Computed values

Q: What does PBEsol give for Sc2AlN3 (C2/m)?
A: The ρ is 4.282 g/cm³, the mean NN distance is 2.116 Å, the a is 10.20 Å, the lattice parameter b is 3.080 Å, the c lattice constant is 8.679 Å and the cell angle beta (conventional cell) is 115.3 degrees.

Task: estimate the PET-OMat-S (machine-learned potential) result for CaCu2GaSi (I4mm).
Answer: atomic volume 17 Å³/atom

Task: estimate the optB86b-vdW result for Pt7Ni2 (P-31m) (+2.4% equibiaxial strain in (11-20)).
Answer: magnetic moment per atom 0.4 μ_B/atom

Task: estimate the HSE06 result for Na2SnCl4F2 (C2/m).
Answer: E_form -1.9 eV/atom

Q: What does MACE-MPA-0 (machine-learned potential) give for BaCaSr4In2O2 (I4/mmm)?
A: The θ_D from elastic constants is 246.7 K.

Q: What does r2SCAN+D3(BJ)-ATM give for Y2AlN3 (Immm) (+2.4% biaxial strain parallel to (010), zero out-of-plane strain) (remark: without LO-TO splitting)?
A: The highest phonon wavenumber at q = 0 (without LO–TO splitting) is 559 cm-1.

Q: What does r2SCAN+D3(BJ) give for W3MoS2Se6 (Pmm2)?
A: The atomic volume is 20 Å³/atom.

Q: What does PBEsol give for Cd3PClI2 (Pm) (remark: without LO-TO splitting)?
A: The highest phonon wavenumber at q = 0 (without LO–TO splitting) is 348 cm-1.

Task: estimate the SevenNet-l3i5 (machine-learned potential) result for WGeSi (F222) (remark: doubtful: it relaxed to a cell whose proportions differ from the given one's by over 8%).
Answer: lowest zone-center optical phonon frequency (negative if imaginary) 88.24 cm-1

Task: estimate the HSE06 result for Cd2HgSeTe2 (Cm) (strained +2.25% in shear between [001] and [010]).
Answer: lowest zone-center optical phonon frequency (negative if imaginary) 30.02 cm-1

Q: What does HSE06 give for Cd6S5Te (Cm)?
A: The computed E_g (direct) is 1.156 eV.

Task: estimate the PBEsol result for Ca2Rh2Zn (Immm).
Answer: lowest zone-center optical phonon frequency (negative if imaginary) 84.99 cm-1